Calculated properties

Rb2NaMgF6 (Fm-3m), Sc substituting for Mg, 1 in 4 | SCAN (remark: doubtful: it includes the strain energy of another functional's geometry) | ΔE$_{sub}$: -6.43 eV
CaCuO$_2$ (Cmmm) | SCAN+rVV10 | DOS within ~0.4 eV of E$_F$: 0.265 states/eV per atom
Mg3Zr4, (101) film, about 9 Å thick ({771} on the underlying cubic axes) | r²SCAN | electron work function: 3.37 eV
Mo$_3$Ta$_2$Ti (P4/mmm), (110)-oriented surface, 6.7 Å film | GGA-PBEsol | electron work function: 4.75 eV